α-cristobalite SiO₂(101) with single silanols (one OH per surface Si) at 4.9 per nm², reaction O-Si(SiCl3)Cl2* + H → O-Si(SiCl3)Cl* + HCl (ligand's removal by a hydrogen atom; following O-H* + Si2Cl6 → O-Si(SiCl3)Cl2* + HCl; the grafted Si is bonded to one O of the surface; SiCl3 = trichlorosilyl), lateral cell area of 1.63 nm² by r2SCAN+rVV10 (remark: not checked against measurements) -> adsorption energy of the reactant before it reacts (negative values mean binding) -0.04 eV, reaction energy from separated reactants to separated products 0.23 eV, product-complex energy relative to the separated reactants (products adsorbed, not yet desorbed) -0.13 eV, energy required to desorb the gaseous product 0.36 eV
bare W(110) surface, ethanethiol adsorbed, slab cell with a surface area of 1.13 nm² by optB88-vdW//r2SCAN+rVV10 (remark: not checked against measurements) -> molecular adsorption energy (negative if bound) -1.67 eV